First-principles data

monoclinic Nb3AsS6 (space group P2_1/m, no. 11); PET-MAD-S 1.6 (machine-learned potential); energy of formation -0.89 eV per atom
orthorhombic TaW3Mo8 (space group Immm, no. 71); WC (remark: doubtful: it includes the strain energy of another functional's geometry); energy of formation -0.05 eV per atom
monoclinic Mn2CoIrNi5 (space group Cm, no. 8); TM (remark: doubtful: it includes the strain energy of another functional's geometry); energy of formation -0.03 eV per atom
Cs2SnBr4I2 (space group I4/mmm); DFT (PBEsol); energy of formation -1.32 eV per atom
orthorhombic Ti3Ru2NiGa2Al (space group Amm2, no. 38); DFT (PBEsol); energy of formation -0.58 eV per atom
orthorhombic CaMn2NP (space group Cmcm, no. 63); hybrid DFT (HSE06) (remark: doubtful: it includes the strain energy of another functional's geometry); energy of formation -0.46 eV per atom
orthorhombic ordered PbTe0.5Se0.5 (space group Pmmm, no. 47); PET-OMat-S (machine-learned potential); energy of formation -0.48 eV per atom
trigonal NiCu5Al4 (space group P3m1, no. 156); hybrid DFT (HSE06) (remark: doubtful: it includes the strain energy of another functional's geometry); energy of formation 0.04 eV per atom
orthorhombic Ti6Co5Ir (space group Immm, no. 71); DFT (PBEsol); energy of formation -0.49 eV per atom
monoclinic Bi4Se4ICl3 (space group Pm, no. 6); DFT (PBEsol); energy of formation -0.62 eV per atom
MgCdZn3Te5 (space group Cm); PET-OMAD-S (machine-learned potential); energy of formation -0.47 eV per atom
tetragonal Zr4AgZn (space group P4/mmm, no. 123); BEEF-vdW (remark: doubtful: it includes the strain energy of another functional's geometry); energy of formation -0.13 eV per atom
monoclinic copper molybdate (CuMoO4) (space group C2/c, no. 15); MS0 (remark: doubtful: it includes the strain energy of another functional's geometry); energy of formation -1.62 eV per atom [experiment: CuMoO4 (P-1): formation enthalpy -226.6 kcal/mol]
tetragonal Zr4Mn (space group I4/m, no. 87); MACE-MPA-0 (machine-learned potential); energy of formation -0.02 eV per atom
orthorhombic RuCo2Rh3Al6 (space group Pmm2, no. 25); vdW-DF2 (remark: doubtful: it includes the strain energy of another functional's geometry); energy of formation -0.76 eV per atom
orthorhombic Sr2ZnPBi (space group Cmc2_1, no. 36); DFT (r2SCAN); energy of formation -0.96 eV per atom